Calculated properties

crystal	method	remark	log₁₀ of the desorption rate coefficient in s⁻¹ at 200 °C	log₁₀ of the desorption rate coefficient in s⁻¹ at 300 °C	log₁₀ of the desorption rate coefficient in s⁻¹ at 400 °C
Mo(110) with adsorbed cyclo-C(CHCH3)CHCHCHCH	detailed balance with unit sticking on optB88-vdW//rev-vdW-DF2	the same calculation in rev-vdW-DF2 missed its lab check on binding energies	-18.8	-12.2	-7.6
SiHBr3 on Si-terminated tetragonal MoSi2(112)	detailed balance with unit sticking on optB88-vdW//rev-vdW-DF2	the same calculation in rev-vdW-DF2 missed its lab check on binding energies	10.8	11.8	12.4
CH3CH2I adsorbed on the Ru(0001) surface	detailed balance with unit sticking on RPBE//rev-vdW-DF2	the same calculation in rev-vdW-DF2 missed its lab check on binding energies	12.0	12.7	13.1